{"compound": "Ga3MnNi2", "space_group": "P4/mmm", "system": "(101) face, slab thickness = 10.5 Å", "method": "MACE-MPA-0 (machine-learned potential)", "E_surf [J/m^2]": 1.48}
{"compound": "BeH2", "space_group": "I-42d", "system": "(110) face, slab thickness = 13.9 Å", "method": "GGA-PBEsol", "E_surf [J/m^2]": 1.00}
{"compound": "Mg2NiSi", "space_group": "P63/mmc", "system": "(10-10) face, slab thickness = 7.1 Å", "method": "PET-OMat-S (machine-learned potential)", "E_surf [J/m^2]": 1.38}
{"compound": "Ge2Sr", "space_group": "R-3m", "system": "(11-20) face, slab thickness = 8.2 Å", "method": "PBEsol+D3(BJ)", "remark": "doubtful: it includes the strain energy of another functional's geometry", "E_surf [J/m^2]": 1.08}
{"compound": "AlBa2Zn", "space_group": "R3m", "system": "(11-20) face, slab thickness = 8.9 Å", "method": "GGA-PBEsol", "E_surf [J/m^2]": 0.55}
{"compound": "AuKS3", "space_group": "C2/c", "system": "(001) face, slab thickness = 6.9 Å", "method": "HISS", "remark": "doubtful: it includes the strain energy of another functional's geometry", "E_surf [J/m^2]": 0.06}
{"compound": "As2HfNi7", "space_group": "I4/mmm", "system": "(100) face, slab thickness = 5.6 Å", "method": "r²SCAN", "E_surf [J/m^2]": 1.81}
{"compound": "GeTiV", "space_group": "I4/mmm", "system": "(001) face, slab thickness = 20.8 Å", "method": "HSE", "remark": "doubtful: it includes the strain energy of another functional's geometry", "E_surf [J/m^2]": 1.79}
{"compound": "TiW2", "space_group": "I4/mmm", "system": "(101) face, slab thickness = 11.9 Å", "method": "HSE", "remark": "doubtful: it includes the strain energy of another functional's geometry", "E_surf [J/m^2]": 3.14}
{"compound": "Ge6TaZr2", "space_group": "C222", "system": "(001) face, slab thickness = 13.9 Å", "method": "r²SCAN", "E_surf [J/m^2]": 1.57}
{"compound": "MgRhRuSi", "space_group": "F-43m", "system": "(110) face, slab thickness = 10.5 Å", "method": "DFT-LDA", "remark": "doubtful: it includes the strain energy of another functional's geometry", "E_surf [J/m^2]": 2.11}
{"compound": "AgScTe2", "space_group": "R3m", "system": "(11-20) face, slab thickness = 8.4 Å", "method": "DFT-LDA", "remark": "doubtful: it includes the strain energy of another functional's geometry", "E_surf [J/m^2]": 0.47}
{"compound": "Ga2IrPdSr", "space_group": "P4/nmm", "system": "(100) face, slab thickness = 4.3 Å", "method": "r²SCAN", "E_surf [J/m^2]": 0.96}
{"compound": "MoNb2TaW2", "space_group": "Amm2", "system": "(010) face, slab thickness = 6.8 Å", "method": "HSE", "remark": "doubtful: it includes the strain energy of another functional's geometry", "E_surf [J/m^2]": 3.15}
{"compound": "CaPt3Sc2", "space_group": "P4/mmm", "system": "(101) face, slab thickness = 12.4 Å", "method": "PET-MAD-S 1.6 (machine-learned potential)", "E_surf [J/m^2]": 1.61}
{"compound": "Cu2LaP2", "space_group": "P4/nmm", "system": "(100) face, slab thickness = 6.3 Å", "method": "PET-MAD-S 1.6 (machine-learned potential)", "E_surf [J/m^2]": 0.91}